Calculated properties

Compound & Symmetry & System & Theory & Remark & Substitution energy [eV] \\
\hline
In2Ga3As3Sb2 & Cm & substitutional Ge on the As site (GeAs) (site 1 of 3), 1/9 substitution & r²SCAN+D3(BJ) & doubtful & 0.93 \\
chalcopyrite copper gallium telluride & - & substitutional Mo on the Ga site (MoGa), 1/10 substitution & PBEsol & - & 2.65 \\
Ga3AlN4 & R3m & substitutional S on the N site (SN) (site 4 of 4), 1/16 substitution & r²SCAN+D3(BJ) & - & 2.91 \\
Y2VO5 & C2/c & Nb substituting for V, 1 in 4 & r²SCAN+rVV10 & - & 0.26 \\
Cu3Al & Pm-3n & substitutional Pb on the Al site (PbAl), 1/8 substitution & r2SCAN & - & 1.51 \\
In2AlSb3 & P1 & substitutional Mg on the Al site (MgAl), 1/6 substitution & MACE-MPA-0 (machine-learned potential) & - & -0.70 \\
niobium diarsenide & C2/m & substitutional Zr on the Nb site (ZrNb), 1/16 substitution & MS1 & doubtful: it includes the strain energy of another functional's geometry & -0.50 \\
Nb4CuSi & P4/mcc & substitutional Au on the Cu site (AuCu), 1/4 substitution & r2SCAN & - & -0.02 \\